Formula & Space group & System & Method & Remark & Result \\
\hline
VCrNi$_{8}$ & P4/m & -2.4% isotropic strain within the (001) plane & DFT (r2SCAN) & - & density of states within about 0.2 eV of the Fermi level 1.261 states/eV per atom; energy relative to the unstrained cell 11.47 meV/atom; mean in-plane stress, positive in tension -7.409 GPa \\
BeZn3S2Se2 & Cmm2 & -0.5% biaxial strain in the (001) plane & hybrid DFT (HSE06) & - & computed band gap 3.3 eV \\
TiMo$_{2}$Al$_{2}$ & P4/mbm & - & DFT-PBEsol & - & elastic constant C33 306.7 GPa; elastic constant C44 126.5 GPa; Poisson's ratio (Hill average) 0.243; longitudinal speed of sound in a polycrystal 7.101 km/s; transverse speed of sound in a polycrystal 4.139 km/s; elastic Debye temperature 551.3 K \\
TiHfAu & P-3m1 & - & DFT-PBEsol & without LO-TO splitting & highest zone-center phonon 257 cm⁻¹ \\